[WC] In3LaY2Ga3 (Amm2) (remark: doubtful: it includes the strain energy of another functional's geometry): enthalpy of mixing ΔH_mix from the P-62m end members InYGa and InLaGa = 4.434 meV/atom